First-principles data

O vacancy with added N near the amorphous SiO2/amorphous InGaZnO4 interface (model 2), a-SiO2 side of interface 2, d = 0.5 Å | DFT-r2SCAN (remark: one site in one model; the same calculation in HSE06 missed its lab check) | transition level above valence band of amorphous InGaZnO4 (+2/0) 0.78 eV
O vacancy in the vicinity of the a-InGaZnO4/a-Al2O3 interface, 1.4 Å from interface 2 in a-Al2O3, coordinated by 3 Al | TASK (remark: one site in one model; a metastable level in HSE06; the same calculation in HSE06 missed its lab check) | transition level above valence band of amorphous InGaZnO4 (+1/0) 1.70 eV